HISS predicts that C on O's site with added H near the interface of amorphous SiO2 on amorphous InGaZnO4 (model 2) (3.7 Å into the amorphous InGaZnO4 from interface 1) (remark: one site in one model; a metastable level in HSE06; the glass itself may hold the carrier; includes a wider rearrangement of the stack; the same calculation in HSE06 missed its lab check) has a transition level above valence band of amorphous InGaZnO4 (+2/+1) of 2.65 eV and a transition level above valence band of amorphous InGaZnO4 (+1/0) of 3.08 eV.
r²SCAN gives near-interfacial V_O defect with one S atom added, a-HfO₂ on a-InGaZnO₄ (depth in a-HfO₂ = 0.0 Å, relative to interface 1) (remark: one site in one model; a metastable level in HSE06; the glass itself may hold the carrier; includes a wider rearrangement of the stack; the same calculation in HSE06 missed its lab check) a transition level above valence band of amorphous InGaZnO4 (+3/+2) of 0.76 eV and a transition level above valence band of amorphous InGaZnO4 (+1/0) of 0.97 eV.
r²SCAN gives an O vacancy with added S near the interface of amorphous Al2O3 on amorphous InGaZnO4 (0.2 Å into the amorphous InGaZnO4 from interface 1) (remark: one site in one model; the glass itself may hold the carrier; the passivant doesn't stay bonded at the defect; the defect moves or rebonds away from this site; includes a wider rearrangement of the stack; an unsure charge correction; its depth differs with its charge; the same calculation in HSE06 missed its lab check) a transition level above valence band of amorphous InGaZnO4 (+6/+4) of 1.10 eV.